RPBE ΔSCF on r2SCAN+rVV10 geometries gives a surface Co atom (bonded to H and 9 Co, and to Si of the adsorbate; 0.1 Å above the adsorbate-free surface's top heavy atom; one of 4 alike) beside reacted Si2H6 (split into H4Si2 (on Co) and 2 × H (on Co)) on clean Co(0001) surface (coverage 1.19 per nm²) (remark: its lab check passed, but had no case like this; its calibration, in a metal, may not carry over; other products may be lower; about the mean of a spin-split line) a Co 2p3/2 core-level binding energy (CLBE, Fermi-level reference, aligned to one measured peak) of 778.26 eV.
harmonic transition-state theory on optB88-vdW//rev-vdW-DF2 gives H2O(a) + Cl(a) → HCl(a) + OH(a) on Al3Ta(110) (Al-terminated) (remark: the same calculation in rev-vdW-DF2 missed its lab check on barriers; a lower minimum lies just before the saddle) a log₁₀(k1/s⁻¹), forward step, per site with θ = 1 for each adsorbed reactant, T = 200 °C of 8.4, a log₁₀(k1/s⁻¹), forward step, per site with θ = 1 for each adsorbed reactant, T = 300 °C of 9.0 and a log₁₀(k1/s⁻¹), forward step, per site with θ = 1 for each adsorbed reactant, T = 400 °C of 9.4.
DFT-LDA predicts that Al0.67Sc0.33N in the wurtzite structure with 2.08% C and 2.08% O anion substitution (stress-free, one quasi-random Al32Sc16CN46O cell, single domain) (remark: not checked against measurements) has a 33 component of the piezoelectric stress tensor e of 2.87 C m⁻², a 31 component of the piezoelectric stress tensor e of -0.82 C m⁻², a 15 component of the piezoelectric stress tensor e of -0.26 C m⁻² and an effective piezoelectric stress coefficient e31,f of a clamped film of -2.95 C m⁻².
HSE06 hybrid DFT gives an O vacancy with added F near the interface of amorphous Al2O3 on amorphous InGaZn4O7 (0.4 Å into the amorphous Al2O3 from interface 2) (remark: one site in one model; a nearby site is lower; a lower state of another sort isn't counted; includes a wider rearrangement of the stack; an unsure charge correction; a lower structure may be missing; not checked against measurements) an EB, positive when bound, relative to interstitial F 3.7 Å deep in amorphous Al2O3, EF = E_VBM of amorphous InGaZn4O7 of 0.99 eV, an Eb (positive if bound) vs. interstitial F 3.7 Å into amorphous Al2O3, EF at mid-gap of amorphous InGaZn4O7 of 1.96 eV and an EB, positive when bound, relative to interstitial F 3.7 Å deep in amorphous Al2O3, EF = E_CBM of amorphous InGaZn4O7 of 1.96 eV.
GGA-PBEsol predicts that HfO2:Ca (Pca2₁, 3.12% cation-site substitution, 1.56% of O sites vacant for charge balance) ((111) film at +3% biaxial strain, one quasi-random Hf31CaO63 cell, uniform polarization reversal with the polar and spacer layers swapping roles) (remark: not checked against measurements; another path to the same state is lower) has a ferroelectric switching barrier of 49.5 meV per formula unit.
PBE0-D3(BJ) predicts that the gas-phase reaction Si(NEt2)(OMe)3 → SiH(OMe)3 + EtN=CHMe (remark: not checked against measurements) has an enthalpy of activation at 298 K (one step) of 294.6 kJ/mol and a one-step entropy change on activation at 298 K and 1 bar of -25 J/(mol K).
scalar-relativistic ωB97M-V predicts that an isolated pair of neutral Ti and Tc atoms (lowest electronic state found, relative to the separate atoms) (remark: not checked against measurements) has an interatomic potential energy U(r) at r = 1.2 Å of 31.11 eV, an interatomic potential energy U(r) at r = 1.3 Å of 15.79 eV, an interatomic potential energy U(r) at r = 1.4 Å of 6.731 eV, an interatomic potential energy U(r) at r = 1.5 Å of 1.713 eV, an interatomic potential energy U(r) at r = 1.6 Å of -0.790 eV and an interatomic potential energy U(r) at r = 1.8 Å of -2.191 eV.
transition-state theory on optB88-vdW//r2SCAN+rVV10 predicts that the reaction butanal → butanal* (bound by its C and its O) on a-MoO3 with 4.1 OH/nm² (Mo native oxide model) (1.46 nm² cell, gas at 10 Pa) (remark: r2SCAN+rVV10 missed its lab check on sticking probabilities; a lower path may exist; one patch of a glass that a learned potential made; with estimated vibrations) has a log10(k/s⁻¹) from the adsorbed state at 250 °C of 0.4.
HSE06 on r2SCAN+rVV10 geometries predicts that antipolar Pbca-Hf0.5Zr0.5O2 with 6.25% of the host cations replaced by barium and 3.12% of the oxygen sites left vacant to compensate (stress-free, one quasi-random Hf15Zr15Ba2O62 cell) (remark: not checked against measurements) has a calculated VBM–CBM gap (counting any defect levels) of 5.50 eV.
PBE0-D3(BJ)/SMD//B3LYP-D4 predicts that the aqueous cleavage of the Si-N bond of Si(OH)3-NHSi(OH)3 (a cluster model of silicon nitride) by HF with H3O⁺ (3 further explicit waters, etchant at 1 mol/L, its parts already together, associative path) (remark: this method missed its lab check; the change with temperature is unreliable; ωB97M-V's Si-N barriers are far below those from measured etch rates) has a log₁₀(k_TST/s⁻¹) per bond (80 °C, [preassociated etchant] = 1 M) of 7.8.
scalar-relativistic r2SCAN gives an isolated pair of neutral Cu and W atoms (lowest electronic state found, relative to the separate atoms) (remark: not checked against measurements) an interatomic potential energy U(r) at r = 0.8 Å of 414.3 eV and an interatomic potential energy U(r) at r = 0.9 Å of 242.9 eV.
a collision-limit estimate on CCSD(T)//PBE0-D3(BJ) gives the gas-phase reaction Rh(hfac)(chd) → Rh(hfac) + chd (chd: 1,3-cyclohexadiene, hfac: hexafluoroacetylacetonato) (remark: not checked against measurements; a ground state's spin is unsure) a log10 of the upper limit to the high-pressure-limit rate constant (s⁻¹) at 200 °C of -17.6, a log10 of the upper limit to the high-pressure-limit rate constant (s⁻¹) at 300 °C of -10.9 and a log10 of the upper limit to the high-pressure-limit rate constant (s⁻¹) at 400 °C of -6.1.
rev-vdW-DF2 gives atomic H on the Mo(110) surface (the most weakly bound atom of an adsorbed layer of 14.3 H atoms/nm² (8 per cell), with the others left on the surface, most stable site) a Δr_max of the host atoms (due to all H in the cell) of 0.08 Å and a H-induced host strain energy (supercell total for all H atoms) of 0.13 eV.
r2SCAN on HSE06 geometries predicts that a defect pair of Si-site Ge and Si-site C in quartz (O2Si) in P3_221, #154 (charge -1, spin 1/2, about C1 symmetry, nucleus: O with 1 Si at 1.58 Å and 1 Ge at 1.80 Å, 1.8 Å from the atom with the most spin) (remark: this charge is never the stable one) has a ¹⁷O quadrupole coupling constant of -6.15 MHz and a site spin magnetisation (Voronoi-cell integration) of 0.027 electrons.
RPBE on r2SCAN geometries predicts that vacancy-assisted Zn migration in NZr in Fm-3m, #225 (on N's site, paired with a vacancy of N) (remark: not checked against measurements; activation energies built on it missed their lab check) has a 3D migration barrier of 2.85 eV and a highest saddle-point energy for solute jumps, relative to the most stable solute–vacancy pair of 2.85 eV.
r2SCAN+rVV10 predicts that the band of the O-H stretch of OH bonded to two Al (the higher in wavenumber of 2 such; one mode per cell) at the reacting site before the step O-H* + SiH3(NSi2H6) → O-SiH3* + disilazane on hydroxylated α-Al2O3(0001) slab bearing 15.3 bridging OH per square nanometer of surface (1.4 nm² cell) (remark: not checked against measurements) has a surface-normal component of the infrared intensity per cell of 13 km/mol.